formula; space group; case; theory; remark; result
MgPtIn; Pnma, No. 62; slab: large; RPBE; -; "chlorine adsorption energy calculated with the RPBE functional -1.49 eV; RPBE adsorption energy of OH -1.05 eV; relative adsorption energy E_ad(Cl) − E_ad(OH) at the RPBE level -0.446 eV"
SrAl2Si2; P-3m1; (0001) surface, slab: large; RPBE; -; chlorine adsorption energy calculated with the RPBE functional -0.744 eV
(010) NiIrO4 surface; Cmmm, No. 65; -; RPBE; -; chlorine adsorption energy calculated with the RPBE functional 0.92 eV
(100) rocksalt lanthanum antimonide surface; Fm-3m, No. 225; slab: large; RPBE; -; "chlorine adsorption energy calculated with the RPBE functional -0.74 eV; fluorine adsorption energy calculated with the RPBE functional -0.87 eV; RPBE adsorption energy difference E_ads(Cl) − E_ads(F) 0.12 eV"
(100) LaZn2 surface; Imma, No. 74; slab: large; RPBE; -; "chlorine adsorption energy calculated with the RPBE functional -2.28 eV; RPBE adsorption energy of OH -1.64 eV; relative adsorption energy E_ad(Cl) − E_ad(OH) at the RPBE level -0.638 eV"
(001) HfZn2Ge surface; P4/mmm, No. 123; slab: large; RPBE; -; "chlorine adsorption energy calculated with the RPBE functional -1.72 eV; RPBE adsorption energy of OH -1.25 eV; relative adsorption energy E_ad(Cl) − E_ad(OH) at the RPBE level -0.469 eV"
(001) Ti3Re2Al surface; P4/mmm, No. 123; -; RPBE; -; "chlorine adsorption energy calculated with the RPBE functional -2.19 eV; RPBE adsorption energy of OH -1.55 eV; relative adsorption energy E_ad(Cl) − E_ad(OH) at the RPBE level -0.642 eV"
(10-10) InSbO2 surface; P63/mmc, No. 194; -; RPBE; -; chlorine adsorption energy calculated with the RPBE functional -0.78 eV
(11-20) Ti3MnCo4 surface; R-3m, No. 166; slab: large; RPBE; -; "chlorine adsorption energy calculated with the RPBE functional -1.96 eV; RPBE adsorption energy of OH -1.49 eV; relative adsorption energy E_ad(Cl) − E_ad(OH) at the RPBE level -0.47 eV"
(100) CaNiGe surface; P4/nmm, No. 129; slab: large; RPBE; -; "chlorine adsorption energy calculated with the RPBE functional -2.21 eV; RPBE adsorption energy of OH -1.62 eV; relative adsorption energy E_ad(Cl) − E_ad(OH) at the RPBE level -0.589 eV"
Na2Au; I4/mcm; (001) surface, slab: large; RPBE; relaxed again to a volume 10% larger than its try's; chlorine adsorption energy calculated with the RPBE functional -2.12 eV
(001) ZrTi3As2 surface; I4mm, No. 107; -; RPBE; -; chlorine adsorption energy calculated with the RPBE functional -2.35 eV
Ni2TiO4; Fd-3m; (100) surface; RPBE; -; chlorine adsorption energy calculated with the RPBE functional 0.04 eV
(110) Ca4Ir6O19 surface; I23, No. 197; -; RPBE; -; chlorine adsorption energy calculated with the RPBE functional -0.47 eV
(110) Ti2CrRh surface; P4/mmm, No. 123; slab: large; RPBE; -; "chlorine adsorption energy calculated with the RPBE functional -2.29 eV; RPBE adsorption energy of OH -1.97 eV; relative adsorption energy E_ad(Cl) − E_ad(OH) at the RPBE level -0.323 eV"